DFT results

| crystal | case | functional | remark | log₁₀[P/(mol m⁻¹ s⁻¹ Pa⁻¹)] for the dilute gas at 25 °C, 5-cell median | log₁₀[P/(mol m⁻¹ s⁻¹ Pa⁻¹)] for the dilute gas at 200 °C, 5-cell median | log₁₀[P/(mol m⁻¹ s⁻¹ Pa⁻¹)] for the dilute gas at 400 °C, 5-cell median | log₁₀[P/(mol m⁻¹ s⁻¹ Pa⁻¹)] for the dilute gas at 900 °C, 5-cell median |
|---|---|---|---|---|---|---|---|
| SiO2 glass of ordinary density modelled by the bond-switching method | one N2 molecule | transition-state theory on r²SCAN+rVV10 | this method missed its lab check on average over such films; the glass is a bond-switching model; uncertain by an order of magnitude or more; this model of silica is too open, and so too permeable; in some cells the top is approximate, as no saddle converged | -28.5 | -23.6 | -21.1 | -18.5 |